{"formula": "reaction in which aqueous acid, as H3O⁺, hydrolyzes the Hf–N bond of a HfF3-NH2 cluster mimicking an oxidized hafnium nitride surface", "case": "reactants plus 3 explicit H2O, etchant conc. 1 M, hydrolysis route", "xc": "B3LYP-D4/C-PCM", "remark": "this method missed its lab check; the metal has fewer neighbors than in many solids, so may react far more easily than its film; the metal may hold too few waters; ωB97M-V's barriers on metals are below measured ones", "Gibbs free energy increase at 25 °C between the two points that define the ωB97M-V barrier [kJ/mol]": 57.0}
{"formula": "aqueous F⁻ attack on cluster-modeled low-k organosilicate (Si(CH3)(OH)2-OSiH3) with Si-O bond rupture", "case": "4 added explicit waters, c(etchant) = 1 mol/L, along the associative path", "xc": "B3LYP-D4/C-PCM", "remark": "this method missed its lab check", "Gibbs free energy increase at 25 °C between the two points that define the ωB97M-V barrier [kJ/mol]": 75.2}
{"formula": "Si-O bond-breaking step in wet etching of SiO2 (modeled by the SiF3-OSi(OH)3 cluster) by liquid water", "case": "model with 2 extra explicit waters, reacting associatively in pure water", "xc": "B3LYP-D4/C-PCM", "remark": "this method missed its lab check", "Gibbs free energy increase at 25 °C between the two points that define the ωB97M-V barrier [kJ/mol]": 32.8}
{"formula": "acid attack by aqueous H3O⁺ on the silicon nitride model cluster Si(NH2)3-NH2 with hydrolysis of its Si–N bond", "case": "4 added explicit waters, c(etchant) = 1 mol/L, along the associative path", "xc": "B3LYP-D4/C-PCM", "remark": "this method missed its lab check; ωB97M-V's Si-N barriers are far below those from measured etch rates", "Gibbs free energy increase at 25 °C between the two points that define the ωB97M-V barrier [kJ/mol]": 25.1}
{"formula": "NH2O⁻-induced Si–Si bond breaking in SiH(OSiH3)(SiH3)–SiH3 in water (cluster model for native silicon oxide)", "case": "3 added explicit waters, c(etchant) = 1 mol/L, along the associative path", "xc": "B3LYP-D4/C-PCM", "remark": "this method missed its lab check", "Gibbs free energy increase at 25 °C between the two points that define the ωB97M-V barrier [kJ/mol]": 42.7}
{"formula": "SiF3-N(SiH3)2 + HF reaction in water (Si–N bond breaking, silicon nitride cluster model)", "case": "1 extra explicit H2O, 1 M etchant, associative mechanism", "xc": "B3LYP-D4/C-PCM", "remark": "this method missed its lab check; ωB97M-V's Si-N barriers are far below those from measured etch rates", "Gibbs free energy increase at 25 °C between the two points that define the ωB97M-V barrier [kJ/mol]": 71.7}
{"formula": "F⁻-induced scission of the Si-Br bond of the halogen-etched Si model cluster Si(SiH3)3-Br in water", "case": "3 added explicit waters, c(etchant) = 1 mol/L, along the associative path", "xc": "B3LYP-D4/C-PCM", "remark": "this method missed its lab check; rough, as its top isn't a saddle", "Gibbs free energy increase at 25 °C between the two points that define the ωB97M-V barrier [kJ/mol]": 44.8}
{"formula": "acid hydrolysis of the Si–Br bond in Si(SiH3)3–Br (a cluster model of halogen-etched silicon) by H3O⁺ in aqueous solution", "case": "4 added explicit waters, c(etchant) = 1 mol/L, along the associative path", "xc": "B3LYP-D4/C-PCM", "remark": "this method missed its lab check; rough, as its top isn't a saddle; probably too high, as the hydronium must stay beside the bond", "Gibbs free energy increase at 25 °C between the two points that define the ωB97M-V barrier [kJ/mol]": 58.7}
{"formula": "NH2O⁻ attack on Si(OSiH3)(SiH3)2–H (molecular model of native silicon oxide) in water with rupture of the Si–H bond", "case": "3 added explicit waters, c(etchant) = 1 mol/L, along the associative path", "xc": "B3LYP-D4/C-PCM", "remark": "this method missed its lab check", "Gibbs free energy increase at 25 °C between the two points that define the ωB97M-V barrier [kJ/mol]": 61.0}
{"formula": "the aqueous cleavage of the Si-O bond of Si(CH2CH2CF3)(CH3)2-OSiH3 (a cluster model of a silylated oxide or low-k film) by water", "case": "3 further explicit waters, in pure water, associative path", "xc": "B3LYP-D4/C-PCM", "remark": "this method missed its lab check", "Gibbs free energy increase at 25 °C between the two points that define the ωB97M-V barrier [kJ/mol]": 159.4}
{"formula": "Si–H bond of the SiGe model cluster SiH2(GeH3)–H oxidized by aqueous H2O2 in the presence of NH3", "case": "stepwise oxidation mechanism, with 3 additional explicit waters, etchant as a preformed complex at 1 M", "xc": "B3LYP-D4/C-PCM", "remark": "this method missed its lab check", "Gibbs free energy increase at 25 °C between the two points that define the ωB97M-V barrier [kJ/mol]": 106.4}
{"formula": "aqueous cleavage of the Al-O bond of [AlF2(H2O)3-OH2]⁺ by water", "case": "+3 explicit H2O, pure H2O, H2O exchange", "xc": "B3LYP-D4/C-PCM", "remark": "this method missed its lab check; ωB97M-V's barriers on metals are below measured ones", "Gibbs free energy increase at 25 °C between the two points that define the ωB97M-V barrier [kJ/mol]": 29.5}
{"formula": "Si-N bond breaking in silicon nitride (modeled by the cluster Si(OH)2F-NHSiH3) by an aqueous etchant of HF plus H3PO4", "case": "associative mechanism, 3 additional explicit waters, preformed etchant complex at 1 mol/L", "xc": "B3LYP-D4/C-PCM", "remark": "this method missed its lab check; ωB97M-V's Si-N barriers are far below those from measured etch rates", "Gibbs free energy increase at 25 °C between the two points that define the ωB97M-V barrier [kJ/mol]": 43.0}
{"formula": "hydrolytic Si–N scission mediated by aqueous NH3 in a Si(NHSiH3)(OH)2-NHSiH3 cluster representing silicon nitride", "case": "3 added explicit waters, c(etchant) = 1 mol/L, along the associative path", "xc": "B3LYP-D4/C-PCM", "remark": "this method missed its lab check; ωB97M-V's Si-N barriers are far below those from measured etch rates", "Gibbs free energy increase at 25 °C between the two points that define the ωB97M-V barrier [kJ/mol]": 79.0}
{"formula": "AcOH-assisted H₂O cleavage of the Si-N bond of Si(NHSiH3)2F-NHSiH3 in water (Si₃N₄ cluster model)", "case": "3 added explicit waters, c(etchant) = 1 mol/L, along the associative path", "xc": "B3LYP-D4/C-PCM", "remark": "this method missed its lab check; ωB97M-V's Si-N barriers are far below those from measured etch rates", "Gibbs free energy increase at 25 °C between the two points that define the ωB97M-V barrier [kJ/mol]": 47.1}
{"formula": "aqueous cleavage of the Si-O bond of Si(NH2)3-OSiH3 (a cluster model of silicon oxynitride) by HO2⁻ (keeping its O-O bond)", "case": "3 added explicit waters, c(etchant) = 1 mol/L, along the associative path", "xc": "B3LYP-D4/C-PCM", "remark": "this method missed its lab check; probably overstates the barrier, as another protonated group would leave first", "Gibbs free energy increase at 25 °C between the two points that define the ωB97M-V barrier [kJ/mol]": 81.1}
{"formula": "aqueous-phase F⁻ attack that cleaves the Si–N bond of the SiN_x model cluster Si(NH2)2(OH)-NHSiH3", "case": "no explicit water beyond the model, etchant concentration 1 mol·L⁻¹, associative mechanism", "xc": "B3LYP-D4/C-PCM", "remark": "this method missed its lab check; with so few waters the barrier may be far off; ωB97M-V's Si-N barriers are far below those from measured etch rates", "Gibbs free energy increase at 25 °C between the two points that define the ωB97M-V barrier [kJ/mol]": 69.4}
{"formula": "aqueous cleavage of the Si-H bond of Si(OSiH3)3-H (a cluster model of silicon's native oxide) by water (helped by ethylenediamine)", "case": "3 added explicit waters, c(etchant) = 1 mol/L, along the associative path", "xc": "B3LYP-D4/C-PCM", "remark": "this method missed its lab check", "Gibbs free energy increase at 25 °C between the two points that define the ωB97M-V barrier [kJ/mol]": 62.3}
{"formula": "edge-site Si(OH)2-Si bond of a Si10 cluster model of H-terminated Si(100), oxidized in water by H2O2 + F⁻", "case": "stepwise oxidation mechanism, with 3 additional explicit waters, etchant as a preformed complex at 1 M", "xc": "B3LYP-D4/C-PCM", "remark": "this method missed its lab check", "Gibbs free energy increase at 25 °C between the two points that define the ωB97M-V barrier [kJ/mol]": 67.4}
{"formula": "the aqueous cleavage of the Ge-Si bond of Ge(SiH3)2(OH)-SiH3 (a cluster model of SiGe) by water (helped by NH3)", "case": "3 further explicit waters, etchant at 1 mol/L, associative path", "xc": "B3LYP-D4/C-PCM", "remark": "this method missed its lab check; ωB97M-V's barriers for Ge and SiGe are far above those from measured etch rates", "Gibbs free energy increase at 25 °C between the two points that define the ωB97M-V barrier [kJ/mol]": 123.4}